Computed values

Compound & System & Functional & Remark & Outgoing angle of the reflected argon atom with respect to the surface normal [deg] & Angle through which the reflected Ar projectile is deflected from its original direction [deg] \\
\hline
W(110) loaded with 14.2 F per nm², starting from the bare surface & one impact of a neutral 25 eV Ar atom, perpendicular incidence, target point 0.1 Å from the highest W, line 1.27 Å from F lying 1.6 Å above the top and 1.48 Å from F lying 1.6 Å above the top, substrate at 0 K & r²SCAN molecular dynamics & not checked against measurements; one trajectory, not a mean & 22 & 158 \\